Calculated properties

Compound & Method & Remark & Result \\
\hline
CdS (110) (F-43m) on HgCdTe$_2$ (100) (P-4m2) [zincblende (110)] & r²SCAN+rVV10 & - & work of separation 0.28 J/m²; shortest distance across 2.54 Å; interface dipole 0.55 eV \\
SrF$_2$ (110) (Fm-3m) on Pt (110) (Fm-3m) & r²SCAN+rVV10 & an idealized interface; this method failed its lab check & inverse interface capacitance with frozen ions 1.2 m²/F; added equivalent oxide thickness with frozen ions 0.4 Å \\
La$_2$Zr$_2$O$_7$ (110) (Fd-3m) with a ZnTe (110) (F-43m) overlayer & r²SCAN+rVV10 with HSE06 band edges & - & valence offset (film less substrate) 2.58 eV; conduction offset (film less substrate) -0.93 eV \\
La$_2$Hf$_2$O$_7$ (110) (Fd-3m) on Ag (111) (Fm-3m) & r²SCAN+rVV10 & an idealized interface; this method failed its lab check & inverse interface capacitance with frozen ions 6.1 m²/F; added equivalent oxide thickness with frozen ions 2.1 Å \\